At the PET-MAD-S 1.6 (machine-learned potential) level, monoclinic In$_{4}$As$_{2}$NSb (#6) shows a formation enthalpy of -0.13 eV atom⁻¹. At the LDA level, CaSnSiO5 (C2/c) shows a formation enthalpy of -2.77 eV atom⁻¹. At the vdW-DF-cx level, trigonal ordered Cd$_{0.5}$Hg$_{0.5}$S$_{0.5}$Se$_{0.5}$ (#156) (remark: doubtful: it includes the strain energy of another functional's geometry) shows a formation enthalpy of -0.44 eV atom⁻¹. At the MACE-MPA-0 (machine-learned potential) level, monoclinic Sn$_{6}$Ge$_{3}$Si$_{5}$ (#8) shows a formation enthalpy of 0.10 eV atom⁻¹.